Simulation summary

When the (0001) surface plane of trigonal Ga3BSe6 (P31m) is calculated with r2SCAN+rVV10, the surface energy γ is 0.14 J/m^2.

We ran DFT (PBEsol) on monoclinic KSbS2 (P2_1/c) and found that its B_0 is 12 GPa.

We ran DFT (r2SCAN) on rhombohedral LaIn3(BO3)4 (R32) and found that its calculated E_gap is 4.09 eV.

We ran a hydrogen-like model (on r2SCAN+rVV10's band mass) on a P-on-Te substitution in hexagonal Zn3BeTe4 (P6_3mc) (remark: a hydrogen-like estimate) and found that its acceptor level above the VBM is 0.09 eV and its trap depth of the deepest defect level, relative to the nearest band edge is 0.09 eV.

We ran RPBE against the same mixture relaxed again on Zr9Sn3C8 (R-3m) (compare: mixture) and found that its energy above the competing-phase mixture (RPBE) is 91 meV atom⁻¹.

When the (110) surface of Nb3Ru (Fm-3m) is calculated with r2SCAN+rVV10, the surface energy γ is 2.87 J/m^2.

When NiSiTe (P213) is calculated with r2SCAN+rVV10, the ρ_calc is 6.83 g/cc, the formation energy ΔE_cp relative to the most competing phases is 213 meV atom⁻¹, the cohesive energy per atom is 4.19 eV per atom and the total DOS at the Fermi energy is 0.20 per eV per atom.

When the (001) surface plane of tetragonal TiSiAs (P4/nmm) (slab: large) is calculated with RPBE, the ΔE_CO* (RPBE) is -0.33 eV.

We ran derived from HSE06, and from the study of a defect (r2SCAN, against HSE06's band edges) on interstitial H in inverse spinel MgGa2O4 (Imma) and found that its energy of formation of singly positively charged hydrogen with the Fermi energy at the hydrogen donor level is 2.49 eV.

We ran DFT (r2SCAN) on tetragonal V3Re2Os2Al (I4/mmm) and found that its modulus of rigidity (G) is 156 GPa and its E is 396 GPa.

When orthorhombic ZnMo2O4 (Pmma) is calculated with r2SCAN+U, the modulus of rigidity (G) is 50 GPa and the E is 136 GPa.

We ran a fit to the RPA's screening (on r2SCAN's bands) on triclinic Ga5V4O16(PO4)·H2O (P1) and found that its range-separation parameter of the model dielectric function is 1.21 Å⁻¹.

When tetragonal VMoO5 (vanadyl molybdate) (P4/n) is calculated with r2SCAN+rVV10, the modulus of rigidity (G) is 36 GPa and the E is 81 GPa.

We ran r2SCAN+U on monoclinic LiSr8Co14RuO32 (Pm) and found that its ρ_calc is 5.69 g/cc.

We ran DFT (r2SCAN) on hexagonal Zr6Hg6C5 (P-6m2) and found that its V/N is 17.7 Å3/atom.

We ran r2SCAN+U on a neutral O vacancy in Ba2NiNbO6 (P63mc) (O-rich) and found that its formation energy is 0.98 eV.

When tetragonal Ga2Sb4O8S (P-42_1c) is calculated with r2SCAN+rVV10, the ΔE_f is -1.45 eV per atom.

When tetragonal AgZn2AlSe4 (I-4) is calculated with HSE06+D3, the ΔE_f is -0.75 eV per atom.

When a Ca-on-Y substitution in monoclinic Y10Th5H4O20F6 (C2/m) is calculated with the study of a defect (r2SCAN, against HSE06's band edges), the dopant E_form (mid-gap Fermi level) is 1.72 eV.

We ran DFT (PBEsol) on the (321) surface of LaCo2P4 (I4/mmm) (no spin) and found that its WF is 4.05 eV.

When hexagonal ZrTe (zirconium monotelluride) (P-6m2) is calculated with r2SCAN+rVV10, the magnetic moment per atom is 0.00 μ_B/atom.

When cubic Mg2RhGa (Fm-3m) is calculated with DFT (r2SCAN), the magnetic moment per atom is 0.00 μ_B/atom.

We ran G0W0@HSE06 with spin-orbit coupling on Li2PdBr4 (Cmce) (start: HSE06) and found that its calculated E_gap is 2.77 eV.

We ran DFT (r2SCAN) on cubic CsRu2O6 (Fd-3m) and found that its calculated E_gap is 0.00 eV.

When the (111) surface plane of tetragonal Ni2CuZn2Ga (P4/mmm) (ISPIN = 1) is calculated with DFT (r2SCAN), the surface energy γ is 1.53 J/m^2.

When tetragonal RaAc7Sb5Te2Se (P4/mmm) is calculated with r2SCAN+rVV10, the ΔE_f is -1.67 eV per atom.

We ran r2SCAN+U on triclinic Ca2CuMoO6 (P-1) and found that its V/N is 11.6 Å3/atom.

When the (3-1-21) surface plane of rhombohedral FeZr6Br12 (R-3) is calculated with r2SCAN+rVV10, the surface energy γ is 0.24 J/m^2.

We ran DFT (r2SCAN) on orthorhombic Pt3PbSn5 (Imm2) and found that its V/N is 23.2 Å3/atom.

We ran DFT (r2SCAN) on monoclinic Rb3GdHf2O4N2 (C2/m) and found that its V/N is 16.3 Å3/atom.

When monoclinic YMg2TaO6 (Pc) is calculated with DFT (r2SCAN), the magnetic moment per atom is 0.00 μ_B/atom.

When triclinic Cr7IrTa8O32 (P-1) is calculated with r2SCAN+U, the calculated E_gap is 1.12 eV.